Simulation summary

Compound; Symmetry; Case; Method; Remark; Result; observed
trigonal ordered Mo₀.₅W₀.₅B₂; P-3m1, no. 164; (4+4) SL; PET-MAD-S 1.6 (machine-learned potential); -; volume 9.1 Å³ per atom; -
tetragonal ordered In₀.₅Al₀.₅P; P-4m2, no. 115; -; HSE06@PBE; -; calculated band gap 2.26 eV; In0.5Al0.5P (alloy, F-43m): smallest direct gap 2.61 eV (film, 6e+17 carriers per cm³, p-type cladding layer in laser structure, photoreflectance)
tetragonal NaAgCl₂; P4/mmm, no. 123; (1+1) SL; GGA-PBEsol; -; bulk modulus 41 GPa; -
Ge2SbBiSe5; -; sheet, two layers, parallel, Se over Sb; HSE; doubtful; electron affinity 4.63 eV; -
monoclinic ordered NiPtGe₀.₅Si₁.₅; Pm, no. 6; (1+1) SL; GGA-PBE; -; formation energy -0.53 eV per atom; -
orthorhombic TaVC₂; Imm2, no. 44; -; GGA-PBEsol; -; "density 10.32 g/cm³; mean distance to the nearest neighbour 2.142 Å; lattice constant a 2.945 Å; lattice constant b 5.523 Å; lattice constant c 5.061 Å; mean distance from C to its 6 nearest neighbours 2.186 Å"; -
Bi₂SeTe₂; -; nanosheet, bilayer, parallel stacking, Te over Se; DFT-LDA; -; calculated smallest direct gap 0.674 eV; -
Mg3Zn3SSe5; Cm; 1 + 1 superlattice; HSE06@PBE; -; calculated band gap 2.64 eV; -